First-principles data

* amorphous phase of InGaZnO4 (270 K/ps quench), O atom (bonded to 1 In, 1 Ga and 1 Zn; 3.73 Å from the defect) at interstitial H (charge +1; as a hydroxyl; nearest metals Ga at 2.4 Å, In at 2.6 Å, In at 2.8 Å, Zn at 2.9 Å and Ga at 3.1 Å): r²SCAN (remark: such values missed their lab check; a learned potential made the glass) quadrupole coupling C_Q of ¹⁷O -3.49 MHz, field-gradient asymmetry η 0.86